First-principles data

Calculations on Al₄CuRu (#129) ((001) plane strained biaxially by +1%) with PBE yield a lattice constant a of 4.176 Å, a lattice constant c of 11.52 Å, a density of 4.504 g/cm³, a mean distance to the nearest neighbour of 2.529 Å, a shortest distance from Cu to its first shell of neighbours of 2.516 Å and a longest distance from Cu to its first shell of neighbours of 2.559 Å.

With PBE, we obtain for 8H-SiC (#186) (+1.5% axial strain in the [112̄0] direction) a lattice constant a of 3.100 Å, a lattice constant c of 20.22 Å, a density of 3.138 g/cm³, a mean distance to the nearest neighbour of 1.896 Å, a shortest distance from Si to its first shell of neighbours of 1.896 Å and a longest distance from Si to its first shell of neighbours of 1.909 Å. When unstrained SiC (8H, P63mc) is measured, a = 3.078, c = 20.108 Å. When unstrained SiC (α (hexagonal), P63mc) is measured, the density is 3.21 g/cm³.

With PBE, we obtain for CaRbBr₂I (#51) (-1.2% axial strain in the [001] direction) a lattice constant a of 8.513 Å, a lattice constant b of 5.711 Å, a lattice constant c of 8.392 Å, a density of 3.356 g/cm³, a mean distance to the nearest neighbour of 3.078 Å and a shortest distance from Rb to its first shell of neighbours of 3.687 Å.

Calculations on δ3-MoN (-1% axial strain in the [0001] direction) with PBE yield a lattice constant a of 5.764 Å, a lattice constant c of 5.616 Å, a density of 9.042 g/cm³, a mean distance to the nearest neighbour of 2.146 Å, a shortest distance from Mo to its first shell of neighbours of 2.133 Å and a longest distance from Mo to its first shell of neighbours of 2.219 Å. Experiment gives unstrained MoN (hexagonal) a density of 9.18 g/cm³ (theoretical (full) density). Experiment gives unstrained MoN (hexagonal, N superlattice, P63mc) a = 5.725, c = 5.608 Å.

With r²SCAN, we obtain for NiAg11Sn3Sb (Pm) (-1% biaxial strain in the (100) plane) a lattice constant a of 5.233 Å, a lattice constant b of 4.699 Å, a lattice constant c of 11.96 Å, a density of 9.732 g/cm³, a mean distance to the nearest neighbour of 2.837 Å and a shortest distance from Sb to its first shell of neighbours of 2.624 Å.

With r²SCAN, we obtain for Al4HfTiO10 (Amm2) (-1.2% biaxial strain in the (001) plane) a lattice constant a of 9.793 Å, a lattice constant b of 3.566 Å, a lattice constant c of 9.517 Å, a density of 4.939 g/cm³, a mean distance to the nearest neighbour of 1.857 Å and a shortest distance from O to its first shell of neighbours of 1.802 Å.

Calculations on VTiHf₂Si₄ (#25) with PBE yield a lattice constant a of 3.629 Å, a lattice constant b of 7.639 Å, a lattice constant c of 4.607 Å, a density of 7.387 g/cm³ and a mean distance to the nearest neighbour of 2.631 Å.

Calculations on TaSiC2 (P3m1) (+2.4% biaxial strain in the (0001) plane) with PBEsol yield a lattice constant a of 3.270 Å, a lattice constant c of 16.26 Å, a density of 7.710 g/cm³, a mean distance to the nearest neighbour of 1.973 Å, a shortest distance from C to its first shell of neighbours of 1.903 Å and a longest distance from C to its first shell of neighbours of 2.133 Å.